{"formula": "VCO3", "sg": "R-3c", "case": "element: V", "xc": "PBEsol+U+V", "mean linear-response U [eV]": 6.60, "metal–ligand Hubbard ⟨V⟩ (LR) [eV]": 1.04, "PBEsol+U+V d-orbital weight at the VBM [%]": 65}
{"formula": "IrLi4O4", "sg": "Pmmm", "case": "element: Ir", "xc": "PBEsol+U+V", "mean linear-response U [eV]": 4.53, "metal–ligand Hubbard ⟨V⟩ (LR) [eV]": 1.21, "PBEsol+U+V d-orbital weight at the VBM [%]": 18}